First-principles data

Q: What does two-component LDA give for Ag2 Ba1 Ge1 S4 [I-42m]?
A: The positron bulk lifetime τb is 218 ps.